{"compound": "Br_Ir defect 3.5 Å beneath the Si-terminated (011) surface of IrSi", "system": "indices refer to a cell with b < a < c", "method": "rev-vdW-DF2", "remark": "a whole plane shifted sideways, so it may depend on the slab's size; metastable, as a structure with a displaced host atom lies lower", "Br height above the topmost atoms of the clean surface [Å]": -3.51, "Br offset from the lattice site [Å]": 0.67, "nearest Br–Ir separation [Å]": 2.46, "nearest Br–Si separation [Å]": 2.53, "net charge on bromine (Bader partitioning) [e]": -0.42, "maximal displacement magnitude among host atoms [Å]": 0.74}
{"compound": "Br in place of one Si atom 2.5 Å below the Si-terminated tetragonal WSi2(112) surface", "method": "rev-vdW-DF2", "remark": "metastable, as a structure with a displaced host atom lies lower", "Br height above the topmost atoms of the clean surface [Å]": -2.44, "Br offset from the lattice site [Å]": 0.08, "nearest Br–W separation [Å]": 2.59, "nearest Br–Si separation [Å]": 2.72, "net charge on bromine (Bader partitioning) [e]": -0.52, "maximal displacement magnitude among host atoms [Å]": 0.49}
{"compound": "Br_Ir defect 4.4 Å beneath the Al/Ir-terminated (110) surface of IrAl", "method": "rev-vdW-DF2", "Br height above the topmost atoms of the clean surface [Å]": -4.16, "Br offset from the lattice site [Å]": 0.27, "nearest Br–Al separation [Å]": 2.67, "nearest Br–Ir separation [Å]": 2.85, "net charge on bromine (Bader partitioning) [e]": -0.77, "maximal displacement magnitude among host atoms [Å]": 0.24}
{"compound": "Br_Si defect 2.5 Å beneath the Ni/Si-terminated (111) surface of NiSi", "system": "indices refer to a cell with b < a < c", "method": "rev-vdW-DF2", "Br height above the topmost atoms of the clean surface [Å]": -2.38, "Br offset from the lattice site [Å]": 0.16, "nearest Br–Ni separation [Å]": 2.40, "nearest Br–Si separation [Å]": 2.89, "net charge on bromine (Bader partitioning) [e]": -0.29, "maximal displacement magnitude among host atoms [Å]": 0.33}
{"compound": "substitutional Br at the Si site 1.4 Å below the Si-terminated (011) surface of MnP-type RhSi", "system": "indices refer to a cell with b < a < c", "method": "rev-vdW-DF2", "remark": "metastable, as the impurity lies over 1 eV lower away from the site", "Br height above the topmost atoms of the clean surface [Å]": -1.26, "Br offset from the lattice site [Å]": 0.23, "nearest Br–Rh separation [Å]": 2.48, "nearest Br–Si separation [Å]": 2.79, "net charge on bromine (Bader partitioning) [e]": -0.23, "maximal displacement magnitude among host atoms [Å]": 0.39}
{"compound": "substitutional Br impurity at a lattice site 1.8 Å beneath the (100) surface of Rh", "system": "bromine relaxes away from the ideal site", "method": "rev-vdW-DF2", "remark": "metastable, as the impurity lies over 1 eV lower away from the site", "Br height above the topmost atoms of the clean surface [Å]": -0.72, "Br offset from the lattice site [Å]": 1.11, "nearest Br–Rh separation [Å]": 2.37, "net charge on bromine (Bader partitioning) [e]": -0.07, "maximal displacement magnitude among host atoms [Å]": 0.35}
{"compound": "Br_Al defect in the topmost plane of the Al-terminated (110) surface of Al3Ti", "system": "bromine relaxes away from the ideal site", "method": "rev-vdW-DF2", "Br height above the topmost atoms of the clean surface [Å]": 1.31, "Br offset from the lattice site [Å]": 1.99, "nearest Br–Al separation [Å]": 2.38, "nearest Br–Ti separation [Å]": 2.80, "net charge on bromine (Bader partitioning) [e]": -0.77, "maximal displacement magnitude among host atoms [Å]": 0.22}
{"compound": "Br in place of one Si atom in the top plane of the Ru/Si-terminated CsCl-type RuSi(110) surface", "system": "bromine relaxes away from the ideal site", "method": "rev-vdW-DF2", "Br height above the topmost atoms of the clean surface [Å]": 1.70, "Br offset from the lattice site [Å]": 2.01, "nearest Br–Ru separation [Å]": 2.58, "net charge on bromine (Bader partitioning) [e]": -0.36, "maximal displacement magnitude among host atoms [Å]": 0.16}